Calculated properties

Cl-covered Si(001)-2×1 with rebonded SB steps, reaction SiH2(g) + Cl* → SiH2Cl* (insertion in a surface bond) at a surface Si atom that is rebonded to a step, 4.73 nm² cell by transition-state theory on HSE06-D3(BJ)//r2SCAN+rVV10 (remark: not checked against measurements; a higher saddle may lie on the way) => log₁₀ of the first-order rate constant for reaction from the adsorbed state, in s⁻¹, at 400 °C 3.9, log₁₀ of the first-order rate constant for reaction from the adsorbed state, in s⁻¹, at 600 °C 6.1, log₁₀ of the first-order rate constant for reaction from the adsorbed state, in s⁻¹, at 800 °C 7.4, log₁₀ of the first-order rate constant for reaction from the adsorbed state, in s⁻¹, at 1000 °C 8.3